According to r2SCAN, LiNi5 (Cmmm) has a net spin moment of 0.50 μB per atom.
According to WC, La3FeO6 (#36) has a net spin moment of 0.50 μB per atom.
Experimentally, unstrained Mn4N (Pm-3m) has a saturation moment per atom of 0.192 μB (0 K). At the HSE06 level, Mn4N (#221) (+3% biaxial strain in (110), no Poisson relaxation) shows a net spin moment of 2.79 μB per atom.
According to HSE06, FeCo2Ni (I-4m2) (+1.6% biaxial strain in the (001) plane) has a net spin moment of 1.89 μB per atom.
According to HSE06, corundum-type V2O3 (pressurized to 9 GPa) has a net spin moment of 0.80 μB per atom.
At the v2-sregTM level, VMnIr2 (P4/mmm) (remark: doubtful) shows a net spin moment of 0.40 μB per atom.
According to LDA (VWN), UFe2P2 (P4/nmm) has a net spin moment of 0.00 μB per atom.
At the PBEsol level, Co3Ni3GeSi5 (#25) shows a net spin moment of 0.11 μB per atom.
According to WC, CoPtNi (P3m1) (+3% biaxial strain in the (11-20) plane) has a net spin moment of 0.93 μB per atom.
At the r2SCAN level, MnF2 (#139) shows a net spin moment of 0.00 μB per atom.
According to HSE06+D3(BJ), VHf2SSe5 (#8) has a net spin moment of 0.17 μB per atom.
At the PBEsol level, beta-Ni2P2O7 shows a net spin moment of 0.36 μB per atom.
At the PBEsol level, MnFe3Co2Pd2 (#38) (pressurized to 15 GPa) (remark: doubtful) shows a net spin moment of 0.98 μB per atom.
According to N12, Fe3Pt2PdNi6 (Pmm2) has a net spin moment of 1.10 μB per atom.
According to SCAN+rVV10, Tm2O2Se (#164) has a net spin moment of 0.80 μB per atom.
According to LDA, CrAu2Ni (#119) has a net spin moment of 0.00 μB per atom.
At the r2SCAN+SOC level, CeRuAsO (#129) shows a net spin moment of 0.17 μB per atom.
At the r2SCAN level, Ti3Ru4Ni2Al3 (#164) (P-3m1 ordering, 33% unlike pairs) shows a net spin moment of 0.09 μB per atom.
At the HSE06 level, Mn3Al2Si (#65) (lattice fixed to that of Mn3Al2Ge) shows a net spin moment of 1.59 μB per atom.
At the LDA level, PuPd2Si2 (#139) ((110) in-plane biaxial strain of +2.4%) shows a net spin moment of 0.00 μB per atom.
According to MS2, Y2MnCo3 (R-3m) has a net spin moment of 0.91 μB per atom.
At the PBEsol+SOC level, VMnAl2 (#123) shows a net spin moment of 0.56 μB per atom.
At the TPSS level, PtCoNi6 (#25) shows a net spin moment of 0.75 μB per atom.
According to r2SCAN, Co4Al3Si (#123) (pressurized to 2.5 GPa) has a net spin moment of 0.20 μB per atom.
At the LDA level, VTi2S2Se4 (#156) shows a net spin moment of 0.07 μB per atom.
According to r2SCAN, TaCo6Ti5 (#65) (pressurized to 10 GPa) (remark: doubtful) has a net spin moment of 0.53 μB per atom.
According to v2-sregTM, alpha-NiMoO4 (#12) ((100) in-plane biaxial strain of +0.8%) has a net spin moment of 0.33 μB per atom.
According to N12-SX, CrBrI2 (#63) (remark: not the ground state) has a net spin moment of 0.75 μB per atom.
At the TASK level, Mg2Y2MnS6 (#12) shows a net spin moment of 0.45 μB per atom.
According to MS-B86bl, RhCo3 (#44) has a net spin moment of 1.49 μB per atom.
According to PBEsol, NiCr2SnO6 (#146) has a net spin moment of 0.40 μB per atom.
At the r2SCAN level, NaLiVF6 (#149) shows a net spin moment of 0.11 μB per atom.